YNiPd$_2$H (P4/mmm, No. 123) by DFT (r2SCAN) -> formation energy per atom -0.49 eV/atom
bct5 Si (I4/mmm) by DFT (PBE) -> D$_{calc}$ 2.65 g/cc, energy above the convex hull of competing phases 286 meV/atom, cohesive energy of the solid 4.27 eV/atom, electronic density of states at the Fermi level N(E$_F$) 0.32 per eV per atom [measured: Si (Fd-3m): cohesive energy 446 kJ/mol (0 K); Si (phase not stated): density 2.33 g/cm³ (77 K)]